{"compound": "Ga₃AlCu₄Ag₄Ti₄", "space_group": "P-43m", "method": "r²SCAN", "formation enthalpy [eV per atom]": -0.10}
{"compound": "Al₃FeSi₂", "space_group": "Pbcn", "system": "substitutional Mn on the Fe site, substitution level 1/4", "method": "GGA-PBEsol", "D(E) averaged from about 0.4 eV below to about 0.4 eV above EF [states/eV per atom]": 0.298}
{"compound": "Rb3KZn2Ge2", "space_group": "Pm", "system": "Sr substituting for Rb (site 3 of 3), 1 in 12", "method": "HSE", "remark": "doubtful", "computed maximum gap around the Fermi energy [eV]": 0.425, "total spin magnetic moment of the cell [μB]": 1}
{"compound": "Cu₂AgMg₃", "space_group": "P4/mmm", "system": "(110)-oriented surface, thickness t = 8.8 Å", "method": "r²SCAN", "avg. NN distance rNN [Å]": 2.649, "film thickness measured between the outermost atomic centers [Å]": 7.549, "minimum interatomic distance [Å]": 2.587}
{"compound": "InRhFeHf", "space_group": "F-43m", "system": "neutral Hf on the Fe site, 32-atom host supercell", "method": "r²SCAN", "remark": "doubtful", "D(E) averaged from about 0.4 eV below to about 0.4 eV above EF [states/eV per atom]": 0.643, "spin polarization around the Fermi energy [%]": -16.54, "total spin magnetic moment of the cell [μB]": 11.69, "highest spin moment of any atom [μB]": 2.315}
{"compound": "anticotunnite magnesium silicide", "system": "(001)-oriented surface, thickness t = 8.0 Å", "method": "HISS", "remark": "doubtful: it includes the strain energy of another functional's geometry", "surface energy per unit area [J/m^2]": 0.77}
{"compound": "RuTa₂Sc", "space_group": "Immm", "method": "LDA", "remark": "doubtful: it includes the strain energy of another functional's geometry", "formation enthalpy [eV per atom]": -0.24}
{"compound": "W4Mo", "space_group": "I4/m", "system": "V substituting for Mo, 1 in 5", "method": "HSE", "remark": "doubtful: it includes the strain energy of another functional's geometry", "energy of substitution [eV]": -0.58}
{"compound": "Ge₄Si₃", "space_group": "I-4m2", "system": "neutral missing Ge atom (site 5 of 5), 70-atom host supercell", "method": "HSE", "computed ε(lowest unoccupied) − ε(highest occupied) [eV]": 0.109}
{"compound": "Pb₂Sr₂S₂TeSe", "space_group": "Pm", "method": "OFR2", "remark": "doubtful: it includes the strain energy of another functional's geometry", "mixing energy relative to SrPbSSe and SrPbSTe in the R3m structure [meV/atom]": 12.07}
{"compound": "CoPTe", "space_group": "Pca2₁", "system": "(010)-oriented surface, thickness t = 17.4 Å", "method": "WC", "computed minimum direct band gap [eV]": 0.460}
{"compound": "Zn₂NiRh", "space_group": "Fm-3m", "system": "(110)-oriented surface, thickness t = 4.1 Å", "method": "GGA-PBEsol", "E_vac − EF [eV]": 4.74}
{"compound": "Mo₃Nb", "space_group": "Fm-3m", "system": "(110)-oriented surface, thickness t = 6.7 Å", "method": "HSE12s", "E_vac − EF [eV]": 4.71}
{"compound": "Ir₄Sc₅Mg", "space_group": "P4/mmm", "system": "(110)-oriented surface, thickness t = 8.9 Å", "method": "GGA-PBEsol", "E_vac − EF [eV]": 3.96}
{"compound": "InNbO4", "space_group": "P2/c", "system": "Pb substituting for Nb, 1 in 4", "method": "mBEEF", "total spin magnetic moment of the cell [μB]": 1, "highest spin moment of any atom [μB]": 0.120}
{"compound": "Ni₇Ti₆", "space_group": "R-3m", "system": "(10-11)-oriented surface, thickness t = 12.1 Å", "method": "r2SCAN+rVV10", "surface energy per unit area [J/m^2]": 2.85}